Relaxed structures from a DFT study of Se on N's site at the threading screw (c-type) dislocation in AlN (P63mc)

They can include metastable forms and reference structures, such as a clean host or a free molecule. Learned potentials proposed many of the starting structures, and made any amorphous part.

The defect in the dipole's cell (Al336N335Se, net moment 1 μB), relaxed in r2SCAN:
672
Lattice="17.0646 -18.8737 2.4891 20.2065 18.8737 -2.4891 0 0 9.9566" pbc="T T T"
N 26.652 11.679 -1.414
N 17.386 11.673 -1.316
N 15.846 14.341 -1.287
N 20.47 11.692 -1.197
N 23.563 11.695 -1.231
N 18.928 14.403 -1.088
Al 14.234 9.884 -1.008
N 22.025 14.402 -1.043
Al 26.676 9.876 -0.871
Al 15.797 7.221 -0.817
Al 17.356 9.881 -0.755
Al 15.807 12.545 -0.807
N 20.474 17.106 -0.791
Al 25.11 7.194 -0.745
Al 23.565 9.89 -0.687
Al 25.13 12.577 -0.671
Al 17.333 4.504 -0.554
Al 18.895 7.191 -0.643
Al 22 7.197 -0.619
Al 20.457 9.889 -0.647
Al 18.913 12.584 -0.612
Al 22.02 12.584 -0.567
Al 20.434 4.502 -0.467
Al 23.543 4.508 -0.522
Al 17.359 15.276 -0.499
Al 20.472 15.278 -0.381
Al 18.875 1.811 -0.235
Al 21.97 1.813 -0.232
N 4.925 4.514 -0.108
N 31.265 1.876 0.002
Al 1.823 0.887 0.091
Al 4.914 0.886 0.092
Al 35.989 0.885 0.137
N 7.985 4.625 0.098
Al 14.1 -0.923 0.197
Al 26.463 -0.854 0.166
N 9.337 2.085 0.179
N 32.848 4.527 0.202
N 27.914 -2.037 0.274
Al 7.95 0.928 0.252
Al 32.816 0.929 0.262
N 9.598 7.221 0.407
Al 15.757 -3.583 0.491
Al 25.049 -3.584 0.518
Al 6.462 3.6 0.482
N 11.068 -4.509 0.601
Al 29.707 -1.182 0.559
N 11.157 4.516 0.591
N 11.156 9.913 0.557
N 29.793 -4.531 0.704
Al 11.061 1.502 0.676
N 29.686 4.495 0.681
Al 12.661 -3.533 0.825
Al 7.981 6.358 0.811
N 12.706 7.215 0.767
Al 26.59 -6.347 0.913
Al 28.101 -3.806 0.889
Al 31.326 3.548 0.885
Al 9.449 3.78 0.886
N 28.183 7.194 0.884
N 14.256 9.907 0.892
N 12.866 1.969 1.035
N 26.636 9.879 1.029
N 7.988 -4.489 1.059
N 31.452 -1.891 1.103
N 26.556 4.549 1.119
N 14.271 4.559 1.099
N 15.81 7.213 1.083
N 25.059 7.213 1.15
N 17.364 9.894 1.142
N 15.823 12.585 1.085
Al 11.133 -6.294 1.18
N 9.573 -1.736 1.227
Al 11.116 6.313 1.173
N 23.538 9.905 1.213
N 25.101 12.597 1.231
Al 9.575 -9.001 1.32
Al 29.748 -6.307 1.3
N 17.328 4.476 1.344
Al 29.78 6.277 1.28
N 18.891 7.184 1.256
N 21.977 7.197 1.281
Al 12.672 9.006 1.329
N 20.45 9.898 1.253
N 18.918 12.603 1.287
N 22.008 12.604 1.332
N 4.916 -4.477 1.351
N 27.928 1.9 1.386
N 20.415 4.481 1.433
N 23.497 4.506 1.378
N 17.383 15.307 1.395
Al 9.572 -3.619 1.513
N 6.445 -1.775 1.531
Al 28.225 8.98 1.47
Al 14.23 11.697 1.488
N 20.474 15.304 1.516
Al 8.024 -6.305 1.554
Al 31.326 -3.615 1.635
N 34.419 -1.749 1.645
N 15.748 1.749 1.579
N 24.949 1.832 1.553
Al 12.695 3.686 1.561
Al 28.136 3.724 1.614
Al 14.23 6.347 1.581
Al 26.637 6.337 1.643
Al 15.788 9.007 1.63
N 3.37 -1.77 1.672
N 18.846 1.772 1.665
N 21.927 1.784 1.668
Al 25.101 8.998 1.723
Al 26.661 11.651 1.67
Al 17.327 6.297 1.817
Al 18.897 8.986 1.806
Al 22 8.997 1.839
Al 17.359 11.677 1.76
Al 23.564 11.688 1.848
Al 15.815 14.357 1.753
Al 6.482 -3.61 1.92
Al 15.758 3.607 1.916
Al 20.434 6.298 1.914
Al 23.535 6.315 1.862
Al 20.459 11.686 1.879
N 17.277 -0.93 1.986
N 20.38 -0.921 1.97
N 23.44 -0.914 1.988
N 26.349 -0.825 2.02
N 1.818 0.926 1.991
N 4.917 0.932 1.997
N 35.976 0.933 2.03
Al 25.062 3.653 1.957
Al 18.914 14.379 1.99
Al 22.022 14.379 2.035
Al 3.375 -3.6 2.081
N 14.077 -0.977 2.116
N 7.956 0.943 2.117
Al 29.289 0.906 2.052
Al 18.863 3.603 2.073
Al 21.966 3.613 2.084
Al 7.895 -0.885 2.226
Al 32.776 -0.931 2.247
Al 10.676 -0.713 2.208
Al 14.118 0.947 2.189
Al 26.437 0.988 2.22
N 32.786 0.974 2.181
N 18.882 -14.371 2.33
N 18.858 -3.613 2.253
N 21.967 -3.612 2.268
Al 27.92 -1.742 2.339
Al 4.91 -0.909 2.339
N 29.405 -0.811 2.294
Al 17.29 0.91 2.333
Al 23.463 0.93 2.34
Al 20.474 17.071 2.282
N 15.761 -14.369 2.421
N 20.425 -6.295 2.436
N 15.743 -3.62 2.386
N 25.074 -3.593 2.422
Al 1.82 -0.907 2.379
Al 35.977 -0.904 2.376
Al 20.39 0.914 2.361
N 10.98 1.005 2.441
N 6.481 3.626 2.387
N 17.323 -11.685 2.512
N 20.433 -11.674 2.484
N 18.875 -8.988 2.518
N 17.315 -6.301 2.489
N 23.541 -6.292 2.537
N 23.527 -11.636 2.607
N 15.769 -9.002 2.63
N 21.983 -8.971 2.554
N 14.208 -11.673 2.689
N 25.102 -8.977 2.742
N 14.206 -6.343 2.689
N 12.634 -3.685 2.729
Al 15.722 -1.77 2.724
Al 18.837 -1.783 2.658
Al 21.919 -1.781 2.666
Al 3.368 1.785 2.675
N 9.554 3.703 2.744
N 8.027 6.334 2.71
N 26.649 -6.285 2.812
N 28.146 -3.564 2.782
Al 24.955 -1.757 2.759
Al 6.445 1.789 2.776
Al 34.417 1.772 2.783
N 31.306 3.704 2.78
Al 17.33 -15.291 2.873
Al 20.432 -15.291 2.855
N 12.643 -8.997 2.885
Al 20.412 -4.48 2.907
Al 14.222 -15.29 3.035
Al 18.882 -12.594 3.031
N 11.076 -11.683 2.994
Al 17.316 -4.482 2.963
Al 23.514 -4.474 2.993
Al 9.494 1.857 3.044
Al 4.914 4.489 2.967
Al 15.779 -12.595 3.132
Al 21.975 -12.582 3.08
Al 17.334 -9.899 3.142
Al 20.428 -9.884 3.107
Al 18.876 -7.185 3.068
Al 21.971 -7.172 3.097
N 11.086 -6.308 3.08
N 11.156 6.286 3.073
Al 23.515 -9.861 3.226
N 9.536 -8.993 3.218
Al 15.788 -7.209 3.191
N 29.774 -6.235 3.201
Al 14.236 -4.544 3.175
Al 7.978 4.529 3.229
Al 32.903 4.536 3.248
N 29.739 6.301 3.182
N 12.71 8.977 3.23
Al 14.232 -9.893 3.324
Al 25.069 -7.179 3.284
Al 26.609 -4.463 3.274
Al 12.72 -1.964 3.319
Al 31.398 1.958 3.326
Al 12.678 -12.582 3.376
N 9.431 -3.725 3.382
N 28.194 8.988 3.37
N 14.294 11.653 3.386
Al 26.634 -9.864 3.482
Al 12.679 -7.21 3.477
N 7.964 -6.331 3.454
N 12.662 3.526 3.457
N 28.056 3.797 3.479
N 14.245 6.274 3.475
N 26.593 6.356 3.545
Al 9.564 7.2 3.478
N 15.817 8.969 3.528
Al 11.124 -9.904 3.623
Al 28.189 -7.165 3.601
N 31.358 -3.532 3.555
N 25.08 9.007 3.622
Al 11.124 9.888 3.637
N 26.644 11.669 3.57
N 15.9 14.333 3.639
Al 11.102 -4.522 3.667
N 29.618 1.457 3.729
Al 11.071 4.503 3.689
N 17.345 6.266 3.715
N 18.915 8.969 3.705
N 22 8.989 3.74
N 17.397 11.659 3.655
N 23.56 11.702 3.748
Al 9.571 -7.215 3.839
Al 29.718 -4.428 3.782
N 6.442 -3.574 3.829
N 10.967 -1.366 3.804
N 15.775 3.562 3.806
Al 29.762 4.503 3.753
N 20.44 6.274 3.814
N 23.524 6.294 3.765
N 20.475 11.687 3.78
N 25.051 3.611 3.869
Al 12.661 7.192 3.857
N 18.95 14.386 3.89
N 22.035 14.402 3.935
N 3.357 -3.571 3.98
N 18.872 3.573 3.972
N 21.965 3.58 3.984
Al 28.22 7.197 3.952
Al 14.238 9.868 3.973
N 7.916 -0.864 4.073
N 14.107 0.864 4.103
N 26.494 0.92 4.073
Al 26.668 9.875 4.112
Al 7.977 -4.598 4.175
Al 9.294 -2.058 4.206
N 4.9 -0.874 4.238
N 32.848 -0.857 4.173
N 17.29 0.875 4.226
N 23.488 0.889 4.244
Al 27.944 2.075 4.201
Al 14.188 4.487 4.153
Al 15.775 7.185 4.161
Al 25.082 7.231 4.24
Al 17.353 9.867 4.22
Al 15.829 12.537 4.157
N 20.514 17.103 4.182
N 1.82 -0.875 4.277
N 35.995 -0.868 4.267
N 20.401 0.88 4.26
Al 12.431 1.761 4.256
Al 26.595 4.619 4.255
Al 18.883 7.184 4.334
Al 20.453 9.886 4.331
Al 23.555 9.902 4.294
Al 25.13 12.582 4.308
Al 4.916 -4.503 4.43
Al 17.303 4.492 4.421
Al 21.987 7.201 4.362
Al 18.92 12.572 4.367
Al 22.021 12.586 4.412
Al 31.375 -1.887 4.522
Al 20.418 4.5 4.511
Al 23.517 4.521 4.459
Al 17.396 15.259 4.478
N 15.793 -1.827 4.619
N 18.874 -1.813 4.556
N 21.979 -1.811 4.566
N 3.402 1.814 4.575
Al 15.689 1.802 4.599
Al 20.488 15.275 4.594
Al 6.447 -1.808 4.669
N 25.117 -1.788 4.659
Al 34.424 -1.8 4.674
N 6.535 1.813 4.677
Al 18.84 1.809 4.737
N 34.494 1.832 4.674
Al 25.025 1.858 4.684
N 17.327 -15.258 4.773
N 20.438 -15.258 4.755
N 20.438 -4.497 4.808
Al 3.368 -1.807 4.757
Al 21.947 1.818 4.753
N 14.21 -15.251 4.931
N 18.885 -12.574 4.931
N 17.326 -4.509 4.862
N 23.576 -4.487 4.897
N 9.716 1.86 4.902
N 4.95 4.503 4.87
N 15.77 -12.572 5.031
N 21.992 -12.565 4.981
N 17.333 -9.895 5.042
N 20.44 -9.878 5.008
N 18.884 -7.193 4.968
N 21.998 -7.178 4.998
N 23.546 -9.866 5.125
N 15.789 -7.229 5.09
N 14.264 -4.621 5.07
Se 28.884 -1.553 5.132
Al 17.331 -0.883 5.059
Al 20.418 -0.881 5.05
Al 23.51 -0.865 5.078
Al 26.564 -0.716 5.125
Al 1.845 0.888 5.069
Al 4.953 0.883 5.08
Al 36.03 0.89 5.107
N 31.6 2.067 5.146
N 8.064 4.52 5.119
N 32.92 4.61 5.147
Al 17.331 -17.088 5.179
N 14.215 -9.878 5.222
N 25.111 -7.19 5.181
N 26.727 -4.492 5.189
N 12.91 -2.083 5.152
Al 14.296 -0.927 5.224
Al 8.143 0.922 5.18
N 12.661 -12.534 5.268
Al 18.88 -3.579 5.332
Al 21.986 -3.577 5.346
Al 32.993 0.943 5.29
Al 18.884 -14.392 5.408
N 26.669 -9.879 5.381
N 12.651 -7.212 5.379
N 9.611 7.2 5.375
Al 15.782 -14.394 5.499
N 11.094 -9.892 5.523
N 28.242 -7.196 5.502
Al 20.431 -6.275 5.515
Al 15.785 -3.598 5.452
Al 25.11 -3.565 5.511
Al 6.486 3.582 5.476
N 11.156 9.881 5.535
Al 17.338 -11.697 5.59
Al 20.431 -11.684 5.562
Al 18.884 -8.986 5.595
Al 21.977 -8.97 5.634
Al 17.337 -6.288 5.563
Al 23.534 -6.27 5.619
N 11.09 -4.511 5.566
Al 29.875 1.434 5.603
N 11.178 4.507 5.582
Al 23.515 -11.665 5.694
Al 15.798 -9.005 5.71
N 9.542 -7.206 5.739
N 29.871 -4.551 5.706
Al 11.186 -1.502 5.654
N 29.744 4.485 5.653
Al 14.241 -11.676 5.764
Al 25.079 -8.982 5.819
Al 14.267 -6.355 5.782
Al 9.583 3.531 5.807
Al 8.019 6.297 5.781
N 12.704 7.192 5.753
Al 26.636 -6.305 5.873
Al 12.798 -3.779 5.859
Al 31.454 3.735 5.926
N 28.191 7.196 5.854
N 14.267 9.869 5.871
Al 12.681 -9.002 5.963
N 9.381 -1.966 6.017
N 28.041 1.913 6.028
N 14.261 4.486 6.036
N 26.65 9.896 6.012
Al 11.128 -11.687 6.079
Al 11.132 -6.31 6.145
N 7.976 -4.555 6.079
Al 28.25 -3.763 6.052
N 15.808 7.182 6.056
N 25.078 7.208 6.139
N 17.377 9.861 6.119
N 15.868 12.512 6.056
N 12.675 1.737 6.201
N 26.61 4.538 6.157
Al 11.113 6.287 6.163
N 18.9 7.172 6.234
N 20.459 9.889 6.232
N 23.548 9.905 6.194
N 25.115 12.606 6.207
Al 9.578 -8.999 6.297
Al 29.776 -6.336 6.286
N 4.918 -4.47 6.329
N 17.334 4.474 6.323
Al 29.781 6.277 6.251
N 21.99 7.186 6.262
Al 12.676 8.984 6.308
N 18.933 12.588 6.269
N 22.019 12.603 6.311
N 31.586 -1.85 6.399
N 20.433 4.472 6.412
N 23.529 4.477 6.358
Al 28.233 8.984 6.447
N 17.406 15.283 6.387
Al 9.552 -3.684 6.54
N 15.802 1.775 6.502
Al 12.675 3.617 6.489
Al 14.227 6.298 6.535
Al 14.255 11.652 6.465
N 20.492 15.301 6.493
Al 8.019 -6.345 6.557
N 34.54 -1.786 6.573
N 6.497 -1.745 6.565
N 25.105 1.75 6.581
N 18.877 1.771 6.637
Al 28.194 3.625 6.599
Al 26.661 6.332 6.643
Al 15.794 8.979 6.605
Al 26.686 11.681 6.647
Al 31.414 -3.696 6.656
N 3.395 -1.766 6.657
N 21.981 1.77 6.652
Al 25.115 9.002 6.704
Al 17.385 11.637 6.742
Al 17.333 6.291 6.795
Al 23.552 6.299 6.841
Al 18.909 8.972 6.786
Al 22.011 8.99 6.818
Al 23.578 11.691 6.826
Al 15.891 14.251 6.774
Al 6.49 -3.604 6.899
N 20.428 -0.923 6.948
Al 15.767 3.609 6.893
Al 25.104 3.611 6.94
Al 20.445 6.289 6.893
Al 20.474 11.679 6.859
N 17.331 -0.93 6.963
N 23.54 -0.933 6.965
N 1.852 0.928 6.969
N 4.964 0.934 6.975
N 36.036 0.932 7.01
Al 18.877 3.601 7.049
Al 18.94 14.368 6.969
Al 22.039 14.379 7.013
N 17.362 -17.055 7.077
Al 3.384 -3.597 7.063
N 26.723 -0.977 7.062
N 14.292 -0.94 7.088
Al 30.255 -0.822 7.124
N 33.014 0.933 7.145
N 8.168 0.981 7.101
Al 21.987 3.602 7.067
N 18.878 -3.612 7.232
N 21.99 -3.615 7.243
Al 8.128 -0.945 7.173
Al 11.563 0.718 7.18
Al 14.348 0.886 7.197
Al 26.762 0.964 7.213
N 18.897 -14.371 7.308
Al 4.953 -0.906 7.322
Al 33.077 -0.895 7.282
Al 17.335 0.911 7.307
Al 20.427 0.911 7.338
Al 23.543 0.911 7.322
N 30.075 0.895 7.305
Al 20.502 17.067 7.267
N 15.786 -14.36 7.398
N 20.434 -6.298 7.414
N 15.769 -3.623 7.357
N 25.113 -3.632 7.398
N 11.27 -0.999 7.415
Al 1.849 -0.905 7.359
Al 36.044 -0.906 7.358
N 6.503 3.622 7.372
N 17.333 -11.681 7.49
N 20.444 -11.679 7.463
N 18.882 -8.989 7.496
N 21.991 -8.983 7.533
N 17.325 -6.303 7.464
N 23.548 -6.3 7.518
N 23.55 -11.673 7.59
N 15.778 -8.992 7.61
Al 18.875 -1.783 7.639
Al 21.973 -1.783 7.643
N 14.229 -11.646 7.664
N 25.102 -9.002 7.715
N 14.223 -6.329 7.683
N 12.694 -3.7 7.717
Al 15.8 -1.788 7.746
Al 25.093 -1.771 7.705
Al 3.399 1.787 7.651
Al 6.519 1.772 7.711
N 9.611 3.686 7.712
N 8.039 6.343 7.673
Al 20.448 -15.293 7.833
N 26.651 -6.35 7.763
Al 34.497 1.791 7.798
N 31.342 3.668 7.788
Al 17.347 -15.29 7.852
N 12.648 -8.988 7.864
Al 17.332 -4.487 7.938
Al 20.427 -4.48 7.885
N 28.211 -3.758 7.89
Al 4.926 4.482 7.95
Al 14.249 -15.277 8
Al 18.89 -12.595 8.01
N 11.09 -11.672 7.983
Al 18.883 -7.187 8.047
N 11.091 -6.282 8.046
Al 23.525 -4.478 7.974
Al 12.751 -1.855 8.018
Al 15.79 -12.587 8.107
Al 21.985 -12.594 8.062
Al 17.34 -9.896 8.122
Al 20.432 -9.889 8.086
Al 21.975 -7.181 8.076
Al 31.398 1.807 8.082
N 11.16 6.308 8.064
Al 23.523 -9.888 8.202
N 9.542 -8.977 8.198
Al 15.799 -7.203 8.179
N 29.795 -6.334 8.182
Al 14.267 -4.528 8.202
Al 8.007 4.543 8.159
N 29.732 6.251 8.153
N 12.71 8.991 8.207
Al 14.242 -9.877 8.305
Al 25.065 -7.211 8.257
Al 26.578 -4.567 8.265
Al 28.167 -1.981 8.349
Al 9.521 1.964 8.301
Al 32.915 4.506 8.268
N 28.198 8.969 8.347
Al 12.712 -12.538 8.363
N 9.585 -3.523 8.437
N 12.815 3.727 8.359
N 14.285 6.332 8.436
N 14.273 11.671 8.367
Al 26.632 -9.889 8.459
Al 12.682 -7.199 8.451
N 8.005 -6.274 8.452
N 31.482 -3.806 8.503
N 28.178 3.467 8.514
N 26.639 6.276 8.534
Al 9.565 7.203 8.462
N 15.822 8.994 8.506
Al 11.126 -9.893 8.605
Al 28.187 -7.204 8.586
Al 11.143 4.519 8.648
N 25.096 8.985 8.6
Al 11.12 9.889 8.614
Al 11.175 -4.504 8.665
N 29.917 -1.515 8.716
Al 29.791 4.446 8.74
N 17.356 6.279 8.697
N 23.538 6.28 8.738
N 18.917 8.976 8.686
N 22.005 8.986 8.717
Al 9.588 -7.197 8.83
Al 29.809 -4.555 8.777
N 6.474 -3.56 8.79
N 11.277 1.37 8.78
N 15.806 3.577 8.803
N 25.068 3.573 8.829
N 20.449 6.275 8.792
Al 12.677 7.21 8.823
N 18.891 3.574 8.948
Al 28.232 7.175 8.941
N 3.378 -3.57 8.961
N 14.328 0.866 9.045
N 21.981 3.576 8.964
Al 8.059 -4.489 9.133
N 8.139 -0.861 9.087
N 32.996 -0.887 9.125
N 26.626 0.845 9.122
Al 31.606 -2.087 9.239
Al 9.811 -1.763 9.242
N 4.957 -0.872 9.215
N 17.345 0.876 9.205
N 20.421 0.878 9.235
N 23.511 0.872 9.212
Al 12.95 2.058 9.18
Al 26.668 4.486 9.193
Al 14.27 4.596 9.153
N 1.845 -0.877 9.258
N 36.029 -0.877 9.258
Al 4.948 -4.493 9.405
N 18.839 -1.812 9.538
N 21.938 -1.818 9.538
Al 28.275 1.715 9.473
N 3.372 1.816 9.549
Al 6.557 -1.801 9.584
N 15.709 -1.812 9.647
N 25.004 -1.839 9.589
N 6.454 1.83 9.606
Al 15.797 1.809 9.64
Al 25.077 1.828 9.617
N 20.452 -15.257 9.732
Al 3.405 -1.805 9.728
Al 34.477 -1.81 9.705
N 34.416 1.816 9.7
N 17.342 -15.255 9.753
N 17.296 -4.502 9.84
N 20.413 -4.5 9.785
N 14.232 -15.248 9.905
N 18.886 -12.572 9.91
N 18.869 -7.191 9.948
N 23.525 -4.507 9.874
N 12.529 -1.86 9.876
N 15.773 -12.566 10.008
N 21.995 -12.572 9.961
N 17.324 -9.885 10.022
N 20.434 -9.88 9.986
N 21.981 -7.187 9.975
Al 17.288 -0.88 10.048
Al 20.391 -0.882 10.026
Al 23.469 -0.88 10.041
N 23.536 -9.877 10.1
N 15.761 -7.201 10.075
N 26.578 -4.619 10.145
N 14.181 -4.521 10.093
Al 17.366 -17.084 10.161
N 14.209 -9.878 10.203
N 25.08 -7.226 10.157
N 12.666 -12.556 10.261
N 12.634 -7.205 10.349
Al 18.858 -3.579 10.31
Al 21.957 -3.579 10.323
Al 18.894 -14.39 10.387
N 26.663 -9.881 10.361
Al 15.793 -14.385 10.475
Al 20.432 -11.686 10.54
N 11.089 -9.901 10.503
N 28.216 -7.2 10.49
Al 17.323 -6.281 10.546
Al 20.419 -6.277 10.492
Al 17.337 -11.69 10.569
Al 18.878 -8.983 10.574
Al 21.971 -8.975 10.61
Al 23.517 -6.283 10.592
Al 14.241 -11.679 10.749
Al 23.519 -11.67 10.664
Al 15.785 -8.99 10.69
N 9.544 -7.202 10.726
Al 25.066 -8.998 10.798
Al 14.223 -6.301 10.755
Al 12.674 -8.998 10.941
Al 11.121 -11.705 11.052
N 17.332 -17.058 12.061
